When Li4CdTe3 (C2221, No. 20) is calculated with r²SCAN+rVV10, the G-modulus is 16 GPa and the E is 40 GPa.
We ran r²SCAN+rVV10 on LiRh4In5 (C2/m, No. 12) and found that its G-modulus is 60 GPa and its E is 157 GPa.
When NaSnN (R3m, No. 160) is calculated with r²SCAN+rVV10, the G-modulus is 31 GPa and the E is 78 GPa.
We ran r²SCAN+rVV10 on Sc2CuS (Cmcm, No. 63) and found that its G-modulus is 52 GPa and its E is 132 GPa.